Simulation summary

gas-phase dissociative ionization e⁻ + GeEtCl3 → GeEtCl2⁺ + Cl + 2 e⁻ / CCSD(T)//ωB97X-D3(BJ) (remark: not checked against measurements) / Eth (thermochemical, 0 K) 11.58 eV
reaction cyclo[CH₂CH₂CH₂CHCH]* → cyclo[CH₂CH₂CHCHCH]* + H* on Al-terminated D023-ZrAl₃(110) / harmonic transition-state theory on r²SCAN+rVV10//rev-vdW-DF2 (remark: the same calculation in rev-vdW-DF2 missed its lab check on barriers) / log10 of the forward rate coefficient in s⁻¹ at 200 °C 3.1 / log10 of the forward rate coefficient in s⁻¹ at 300 °C 4.8 / log10 of the forward rate coefficient in s⁻¹ at 400 °C 6.0 / log₁₀(k_−1/s⁻¹), reverse step, per site with θ = 1 for each reacting adsorbate, T = 300 °C 4.1 / log10 of the reactive sticking coefficient at 300 °C -4.4
OH-terminated α-cristobalite SiO₂(101) bearing 4.9 single Si–OH groups per square nanometer, O atom (in C12H29O4Zr; bonded to C and Zr; one of 3 alike) of reacted Zr(OiPr)4 (turned into C12H29O4Zr (with H from the slab, on O)), at a coverage of 0.61/nm² / HSE06 ΔSCF on r²SCAN+rVV10 geometries (remark: not checked against measurements; other products may be lower) / core-level O 1s binding-energy shift (relative to O bonded to C and Zr in gaseous Zr(OiPr)4) -0.51 eV
amorphous oxide of Ga and Zn in the atomic ratio 5:1, O atom (bonded to 3 Ga; 2.59 Å from the defect) at interstitial H (charge -1; as H on metal; nearest metals Ga at 1.6 Å, Ga at 2.6 Å, Ga at 2.7 Å, Ga at 2.8 Å and Zn at 2.9 Å) / r2SCAN meta-GGA (remark: not checked against measurements; a learned potential made the glass; usually not the lowest form at this charge; without the cell's charged background, about 0.2 eV higher per unit of positive charge; with the core hole its sign may differ) / initial-state ΔBE(O 1s) vs. the O mean in the defect-free film 0.26 eV / initial-state O 1s core-level binding energy shift relative to the same atom in the defect-free structure -0.11 eV
amorphous oxide of In and Ga in the atomic ratio 1:5, O atom (bonded to 1 In and 2 Ga; 2.35 Å from the defect) at an O vacancy (charge 0; the missing O was bonded to 3 Ga; nearest metals Ga at 1.5 Å, Ga at 1.6 Å, Ga at 2.3 Å, In at 3.5 Å and Ga at 3.7 Å) / r2SCAN meta-GGA (remark: such values missed their lab check; a learned potential made the glass) / ¹⁷O quadrupolar coupling constant C_Q 2.69 MHz / electric-field-gradient (EFG) asymmetry η 0.39
(110) surface of tungsten with a 2×1 superstructure of oxygen in threefold hollows at half-monolayer coverage, C atom (in C5MoO5; bonded to O and Mo; one of 5 alike) of reacted Mo(CO)6 (split into C5MoO5 (on O) and CO (on W)), at a coverage of 0.88/nm² / r²SCAN ΔSCF on r²SCAN+rVV10 geometries (remark: not checked against measurements; other products may be lower) / C 1s core-level shift (work function of the adsorbate-free surface added) with respect to C bound to O and Mo in gaseous molybdenum hexacarbonyl -2.22 eV / initial-state part of the C 1s shift (relative to C bonded to O and Mo in gaseous hexacarbonylmolybdenum, after adding the adsorbate-free surface's work function) 0.04 eV / final-state (screening) part of the C 1s shift (relative to C bonded to O and Mo in gaseous hexacarbonylmolybdenum, after adding the adsorbate-free surface's work function) -2.26 eV
GaSb-I, gallium-site sodium (Na_{Ga}), net charge -2, off-centre Na in the optimised geometry, akin to an interstitial with an adjacent vacancy / r2SCAN meta-GGA / distance of the sodium atom from its nominal lattice position 2.30 Å
Si₃Ge (P-4m2) with a substitutional Se concentration of 7.5×10²⁰/cm³ (2.08% of Si lattice sites), chemically ordered alloy, supercell of neutral dopants, mm2 dopant site with 2 Si and 2 Ge nearest neighbors, lattice constants from undoped r2SCAN / r2SCAN meta-GGA (remark: not checked against measurements; another form is close in energy, and other methods may prefer it) / relative c-axis expansion expected on cell optimization 0.231 % / lattice strain perpendicular to the c axis upon cell relaxation 0.098 % / (Δa/a)/N_dopant 1.89 Å^3 / calculated shift in band-gap energy when only the dopants' lattice strain is included 0.003 eV